compound; symmetry; system; functional; result
Ba2CoO4; P21/c; O interstitial; r²SCAN; "binding energy of one added O atom -0.70 eV; volume that one added O atom takes up 15.2 Å³; change of the cell's net moment with one O atom added 0.00 μB; size of the change of volume on adding one O atom 15.25 Å³"
Zr5C3N2; R-3m; O interstitial; r²SCAN; "binding energy of one added O atom 0.74 eV; volume that one added O atom takes up 10.8 Å³; change of the cell's net moment with one O atom added 0.00 μB"